DFT (r2SCAN) run on monoclinic VB₃ [No. 12] finished: shear modulus = 253 GPa, Young's modulus E = 580 GPa, ν = 0.15, crystallographic density Dx = 4.49 g/cm^3, hydrostatic bulk modulus = 270 GPa, universal anisotropic index = 0.31